* PdIrNb2 (P4/mmm, no. 123), (110) surface plane, 7.9 Å thick film: PBEsol DOS within ~0.2 eV of EF 0.912 states/eV per atom
* Al2CuY (C2/m, no. 12): SOGGA DOS within ~0.4 eV of EF 0.532 states/eV per atom
* HgCd5Te6 (P1, no. 1), Cd-site Bi (site 4 of 5), 1/10 substitution: PBEsol+D3 (remark: doubtful: it includes the strain energy of another functional's geometry) energy of substitution 1.9 eV
* kotulskite (PdTe), (11-20) surface plane, 10.4 Å thick film: HSE12s (remark: doubtful: it includes the strain energy of another functional's geometry) surface energy σ 0.5 J m⁻²
* TaNi2P2, (11-20) film, about 15 Å thick (on the ordered crystal's own axes), with Pt for the outermost Ni: PBEsol theoretical Eg 0.0 eV
* CuIr4Ca2Ge3 (C222, no. 21): r²SCAN cell length a 5.889 Å, cell length b 5.891 Å, length of lattice vector c 10.19 Å
* ordered InP0.5Sb0.5 (C2, no. 5): LDA (remark: doubtful: it includes the strain energy of another functional's geometry) enthalpy of formation -0.1 eV/atom
* GaInAg2Sr (Imm2, no. 44), (010) surface plane, 6.7 Å thick film: r2SCAN+SOC theoretical Eg 0.0 eV